crystal & case & theory & remark & result \\
\hline
low-density amorphous SiO2 & one CO2 molecule, saddle-point configuration at one amorphous cell's Si9O9 ring bottleneck, nearest atom 2.34 Å from the center in the gas-free matrix, minimum penetrant–matrix distance C–O 2.56 Å & r2SCAN+rVV10 & the glass is a bond-switching model & net Bader charge on the molecule -0.02 e; bond length (maximum over the molecule's bonds) 1.170 Å; max. glass-atom displacement 0.49 Å; strain energy E_strain of the host glass 0.33 eV \\
organosilica glass (SiCOH) with equimolar CH3 and Si (model composition Si22C22O33H66) & one triplet O2 molecule, most favorable site in one cell, center to nearest glass atom 2.71 Å before insertion, shortest contact after insertion 2.53 Å for O–H, no thermal motion & r2SCAN+rVV10 & the glass is a bond-switching model; the search can miss sites where the gas takes an electron or reacts & net Bader charge on the molecule -0.03 e; guest-to-free-molecule spin moment ratio 0.99; intramolecular bond length 1.224 Å; max. glass-atom displacement 0.24 Å; strain energy E_strain of the host glass 0.01 eV \\